First-principles data

CaC2N2S2 (P-1) / HISS / computed widest gap near the Fermi level 5.204 eV / computed gap between filled and empty levels 5.204 eV
HfPt₂S₃Se₃ (Cm), ultrathin sheet, 3 ML / HSE06+D3 / mean distance to the nearest neighbour 2.443 Å / height between the outermost atoms 15.31 Å / mean spacing of the layers 5.929 Å
In₃Se₄ (C2/m), (110) surface plane, 11.4 Å thick / LDA (remark: doubtful: it includes the strain energy of another functional's geometry) / surface energy 0.4 J/m²
I₃Mo (Pmmn), Te at the I position (site 2 of 4), 1 out of 24 / rVV10 (remark: doubtful: this method may have relaxed the cell to another structure than the given one) / substitution energy 1.4 eV
LiNbOsSn (F-43m), (110) surface plane, 11.1 Å thick / r2SCAN / mean distance to the nearest neighbour 2.653 Å / distance between the film's outermost nuclei 10.72 Å / shortest distance between two atoms 2.574 Å
Rh₅V (Cmmm) / r2SCAN / formation energy -0.3 eV per atom
Ga4Al4N7As (Cm) / PBEsol / density of states within about 0.4 eV of the Fermi level 0.044 states/eV per atom
Au₃Ca₂Ga₄In (P-4m2), Cd at the Ga position (site 1 of 3), dopant: Cd, 12.5% / LDA / density of states within about 0.4 eV of the Fermi level 0.422 states/eV per atom
MgPb2Sn2Se5 (Imm2), neutral Se vacancy (next to 4 Pb and 2 Sn), 30-atom cell / HISS+SOC / computed widest gap near the Fermi level 0.433 eV / computed gap between filled and empty levels 0.433 eV
Al₂CuNi₂Ti (Amm2) / LDA / density of states within about 0.4 eV of the Fermi level 0.714 states/eV per atom
T′-La2CuO4 (I4/mmm), Sb substituting for Cu, 1 in 5 / HSE06 (remark: doubtful: the average over energy may be far from the value at the Fermi level itself, and can even change the other way) / density of states within about 0.4 eV of the Fermi level 0.081 states/eV per atom
CLa₄Se₃ (P2/c), neutral Se-site vacancy (site 3 of 3), 32-site supercell, all Δμ = 0 relative to the elemental phases / PBEsol / formation energy 4.5 eV
SSeSn, Bi at the S position in a sheet, 1 out of 12 / HSE12 (remark: doubtful) / electron affinity 5.2 eV
Sr2Pt4GaAl3 (P-4m2), neutral Pt-on-Al antisite (4-fold site), 30-atom cell / PBEsol / density of states within about 0.4 eV of the Fermi level 0.462 states/eV per atom
CaCdPb (P-62m), (10-10) surface plane, 20.0 Å thick / r2SCAN / work function 3.2 eV
Co₆FeNi₅ (Immm) / PBEsol+DMFT / largest lasting moment of a d shell in the paramagnet 1.942 μB / largest instantaneous moment of a d shell 2.441 μB
F₁₂PbPt₂Sr (R-3m) / r2SCAN / computed band gap 2.6 eV
Pt₃Si₃Ti₂Zr (P3m1) / PBEsol / volume 17 Å³ per atom
PtS₆SnTi (R3), ultrathin sheet, 4 ML / HSE06+D3 (remark: doubtful: the cells may differ in a second way, such as a distortion that only some of them made, so their differences needn't come from the stated change) / computed band gap 1.7 eV
Ag₂Cu₃Pt (Pmmm), (110) surface plane, 4.4 Å thick / PBEsol / surface energy 1.3 J/m²
Al₃CoNi₂Ru₂ (R3m) / TASK / density of states within about 0.4 eV of the Fermi level 0.530 states/eV per atom / spin polarisation near the Fermi level -49.77 % / largest spin moment on one atom 2.280 μB
Ni₄O₅Zn, thin film exposing the (001) face, approximately 7 Å thick, {110} in cubic notation, with manganese replacing the outermost nickel / PBEsol / computed band gap 0.0 eV
Cd2HgO3 (R-3m), Au substituting for Cd, 1 in 8 / r2SCAN / computed widest gap near the Fermi level 0.439 eV / computed gap between filled and empty levels 0.000 eV
BiSbSeTe₂, Br at the Te position (next to 3 Bi) in a sheet, dopant: Br, 7.14% / LDA (remark: doubtful) / net spin moment of the cell 0.017 μB / largest spin moment on one atom 0.001 μB